[r2SCAN on HSE06 geometries] ordered Hf0.5Zr0.5O2 (space group Pc, monoclinic), V_O–V_O complex, polar orthorhombic phase, Hf and Zr in alternate (001) planes, charge +1, spin 1/2, on the O site with 1 Hf and 2 Zr at a mean 2.11 Å and the O site with 2 Hf and 2 Zr at a mean 2.19 Å, about C1 symmetry, nucleus: O with 2 Zr at 2.14 to 2.15 Å and 2 Hf at 2.15 to 2.29 Å, 2.14 Å from the atom with the most spin: e²qQ/h for ¹⁷O = -1.23 MHz, atomic spin population (Voronoi partitioning) = 0.014 electrons